First-principles data

Within PBEsol on r2SCAN+rVV10 geometries, an m-ZrO2 (-111) slab in vacuum (P21/c, 6 cation layers) (Mg-doped in the top cation layer, 1 Mg on Zr sites and 1 oxygen vacancy per 44 Å², unpassivated) (remark: not checked against measurements) is found to have a Mg substitution energy, rocksalt MgO consumed and monoclinic ZrO2 produced of 0.298 eV per Mg and a Δ(E_vac,near − E_vac,far) on doping (faces near to and far from the dopants) of -0.24 eV.